Simulation summary

With r2SCAN+rVV10, we obtain for SiH3(NiPr2)/Si(111):H, with each top-layer Si bonded to a single H (coverage 0.87 per nm², intact) a minimum nonbonded Si(ads)···H(surf) distance of 2.87 Å and a largest adsorption-induced change in Si-H bond length of -0.012 Å.
Calculations on Si2H6 adsorbed on amorphous SiO2 with 4.1 Si-CH3 per nm² (coverage 0.69 per nm², intact) with r2SCAN+rVV10 (remark: one small patch, and a learned potential made the glass) yield a minimum nonbonded Si(ads)···H(surf) distance of 3.21 Å, a largest adsorption-induced change in Si-H bond length of 0.005 Å and a largest Si-Si bond length change upon adsorption of 0.004 Å.
With r2SCAN+rVV10, we obtain for SiH3(NEt2) adsorbed on β-Si3N4(0001) with 6.0 NH2 and 6.0 NH per nm² (coverage 0.67 per nm², intact) a minimum nonbonded Si(ads)···H(surf) distance of 2.93 Å and a largest adsorption-induced change in Si-N bond length of -0.011 Å.
Calculations on SiF4 on θ-TaN(0001) carrying a complete NH overlayer in the lattice sites of the next N layer (coverage 1.12 per nm², intact) with r2SCAN+rVV10 (remark: an idealized termination) yield a minimum nonbonded Si(ads)···H(surf) distance of 3.04 Å and a largest adsorption-induced change in Si-F bond length of 0.002 Å.